DFT results

| Compound | Symmetry | Theory | Calculated band gap E_g [eV] |
|---|---|---|---|
| magnesium tantalum nitride MgTa2N3 | Immm | r2SCAN meta-GGA | 0.00 |